First-principles data

Q: What does PET-MAD-S 1.6 (machine-learned potential) give for HfAlC2 (hafnium aluminum carbide) [#123] (+2.4% [001] uniaxial strain, lateral dimensions fixed)?
A: The lowest optical phonon at the zone centre (negative if imaginary) is 224.8 cm⁻¹.

Task: estimate the HSEsol result for Hf2Zr2C (hafnium zirconium carbide) [#164].
Answer: lowest optical phonon at the zone centre (negative if imaginary) 58.10 cm⁻¹

Task: estimate the GGA-PBEsol result for Zr3V2Zn intermetallic [#123] (at the lattice parameters of Zr3Ti2Zn).
Answer: lowest optical phonon at the zone centre (negative if imaginary) 40.28 cm⁻¹

Q: What does GGA-PBEsol give for Cd2Mg2SeTe3 [R3m]?
A: The lowest optical phonon at the zone centre (negative if imaginary) is 24.72 cm⁻¹.

Q: What does SevenNet-0 (machine-learned potential) give for D1a MoNi4 ((001) in-plane biaxial strain of -3%)?
A: The lowest optical phonon at the zone centre (negative if imaginary) is 171.6 cm⁻¹.

Q: What does DFT-LDA give for zirconium monotelluride [#129] ((001) in-plane biaxial strain of +2.4%) (remark: doubtful)?
A: The lowest optical phonon at the zone centre (negative if imaginary) is 52.67 cm⁻¹.

Q: What does r²SCAN give for InGa3P3Sb [#156] (at the lattice parameters of InGa3As3Sb)?
A: The lowest optical phonon at the zone centre (negative if imaginary) is 48.24 cm⁻¹.

Task: estimate the HSE result for MgPd2Zn3 intermetallic [#191].
Answer: lowest optical phonon at the zone centre (negative if imaginary) 26.66 cm⁻¹